Computed values

MoTe2, two-dimensional crystal, bilayer, 180° twist, Te on top of Mo | rev-vdW-DF2 | ionisation energy 5.0 eV
InGaTe2, two-dimensional crystal, 2L, θ = 180°, Te atop Te | PBE+D4 (remark: doubtful) | ionisation energy 5.1 eV